Simulation summary

[rVV10] tetradymite-type Bi2Se2Te, Cd incorporated on the Bi sublattice, site fraction 1/14: substitution energy = 0.4 eV
[optB86b-vdW] alpha-PbO2, Se incorporated on the Pb sublattice, site fraction 1/8 (remark: doubtful: it includes the strain energy of another functional's geometry): substitution energy = 1.4 eV
[TM] TlTaF6 (space group Fm-3m), Hf incorporated on the Ta sublattice, site fraction 1/4 (remark: doubtful: it includes the strain energy of another functional's geometry): substitution energy = 0.3 eV
[r2SCAN+rVV10] Al7P2As3Sb2 (space group R3m), Si incorporated on the P sublattice (site 2 of 2), site fraction 1/8: substitution energy = 1.9 eV
[r2SCAN] rock-salt ScN, Y incorporated on the Sc sublattice, site fraction 1/27: substitution energy = 1.0 eV
[optB88-vdW] NbWMoSe6 (space group Cm), Bi incorporated on the Se sublattice (site 3 of 6), site fraction 1/18 (remark: doubtful: it includes the strain energy of another functional's geometry): substitution energy = 2.1 eV
[PBEsol] Ti2Si3C5 (space group Imm2), N incorporated on the C sublattice (next to 4 Si), site fraction 1/25: substitution energy = -1.8 eV
[BEEF-vdW] Hf4ZrC4N (space group R3m), Sn incorporated on the Zr sublattice, site fraction 1/4 (remark: doubtful: it includes the strain energy of another functional's geometry): substitution energy = 5.7 eV